Calculated properties

Formula  Space group  Method  Remark  Enthalpy of mixing ΔH_mix from the Cmcm end members BaIrO2 and BaIrS2 [meV atom⁻¹]
monoclinic Ba2Ir2O3S  Pm  r2SCAN  doubtful: the cell and its end members may not have kept one structure  79.72